Computed values

## FePt3Ga [C2/c], (010) surface, 14.5 Å film
HSEsol results
calculated band gap: 0.00 eV

## InAl$_4$P$_2$As$_3$ [Cm], point defect V$_{Al}^{0}$ (site 2 of 4), 30-atom host supercell, chemical potentials taken from the elemental phases
r²SCAN+rVV10 results
remark: doubtful: it includes the strain energy of another functional's geometry
formation energy: 4.98 eV

## Ti$_2$NiAl$_3$ (10$\bar{1}$0) surface [P6$_3$/mmc], 8.8 Å thick film
HSE12s results
net magnetic moment: 0.49 μB/atom

## RbAuS$_2$O$_8$ [P$\bar{1}$], point defect V$_{O}^{0}$ (site 1 of 4), 36-atom simulation cell
HSE06 results
calculated widest gap near the Fermi level: 3.500 eV
calculated gap between filled and empty levels: 3.500 eV

## Ca$_2$MgO$_3$ [P$\bar{3}$m1], point defect Ga$_{Mg}$, 1 in every 4 substituted
r²SCAN+SOC results
net spin moment of the cell: 0.993 μB
largest spin moment on one atom: 0.388 μB
largest orbital moment on one atom, in size: 0.000 μB

## hafnium trisulfide (HfS$_3$) [P2$_1$/m], point defect Ir$_{Hf}$, x_Ir = 25%
GGA-PBEsol results
net spin moment of the cell: 1 μB
largest spin moment on one atom: 0.401 μB

## CoIn [P6/mmm], (10-10) surface, 10.4 Å film
HISS results
density of states within about 0.2 eV of the Fermi level: 0.237 states/eV per atom
largest spin moment on one atom: 1.866 μB

## Al$_5$As$_3$Se$_3$ [Pm], point defect V$_{As}^{0}$ (site 2 of 2), 33-atom simulation cell
GGA-PBEsol results
net spin moment of the cell: 1 μB
largest spin moment on one atom: 0.065 μB

## Ca2Pd3Sb2 [C2/m], (100) surface, 5.0 Å film
r²SCAN results
remark: doubtful
density of states within about 0.2 eV of the Fermi level: 0.631 states/eV per atom

## Zr$_2$PtNi$_2$ [P4/mbm]
LDA results
remark: doubtful: it includes the strain energy of another functional's geometry
formation energy: -0.74 eV/atom

## 1T-TiSe2 [P-3m1]
rVV10 results
density of states within about 0.4 eV of the Fermi level: 0.408 states/eV per atom

## Sc$_3$Pd$_2$Zn, thin (110)-oriented layer, ≈9-Å-thick layer
BEEF-vdW results
work function: 3.74 eV